1. •N=Si2 center near the Si3N4 interface with polar Al0.25Ga0.75N surfaces, 4.8 Å into the amorphous Si3N4 from interface 2, the N face, (000-1), of Al0.25Ga0.75N against Si3N4, total charge 0, reaction: N-H → bare N + H on a nearby anion: RPBE (remark: one path at one site in one model; not checked against measurements) energy of the initial state relative to the neutral passivated site alone 0.36 eV, energy of the transition state relative to the neutral passivated site alone 0.45 eV, energy of the final state relative to the neutral passivated site alone 0.20 eV